Computed values

At the DFT-PBEsol level, sodium silver bromide (NaAg4Br5) in I4/mmm shows a mean atomic volume of 23.3 Å^3/atom. At the DFT (LDA) level, CsI2 in C2/m shows a mean atomic volume of 48.3 Å^3/atom. According to DFT-PBEsol, CsK2OI in P4/mmm has a mean atomic volume of 33.0 Å^3/atom. According to DFT (r2SCAN), aluminum gallium selenide (AlGa3Se6) in Cm has a mean atomic volume of 28.1 Å^3/atom.